Simulation summary

Task: estimate the rVV10 result for ordered CdCl1.5Br0.5 in Pmm2, #25.
Answer: calculated lowest direct band-gap energy E_dir 2.212 eV

Task: estimate the DD-RSH-CAM result for Al3BP3As in Pmm2, #25 (under biaxial strain of +1.5% in the (001) plane).
Answer: calculated lowest direct band-gap energy E_dir 1.580 eV

Task: estimate the PBE0+SOC result for GaAlB2Sb4 in Pmm2 (+1% biaxial strain in the (001) plane).
Answer: calculated lowest direct band-gap energy E_dir 0.968 eV, strain energy 1.995 meV per atom and mean biaxial stress (tension positive) 1.362 GPa

Q: What does PBEsol+D3 give for PH2F3 in Cmcm, #63 (pressure: 0.5 GPa)?
A: The calculated lowest direct band-gap energy E_dir is 5.690 eV.

Q: What does PBEsol give for SbGaF6 in R-3 (on the lattice of SbAlF6)?
A: The calculated lowest direct band-gap energy E_dir is 3.999 eV.

Task: estimate the M06-HF result for ordered Cd0.5Hg0.5S in P-4m2, #115.
Answer: calculated lowest direct band-gap energy E_dir 5.754 eV

Task: estimate the r²SCAN+D4 result for ordered In0.5Ga0.25Al0.25P in Cm, #8.
Answer: calculated lowest direct band-gap energy E_dir 1.596 eV

Q: What does PBEsol give for AgNaSn2Br6 in R3, #146?
A: The calculated lowest direct band-gap energy E_dir is 2.165 eV.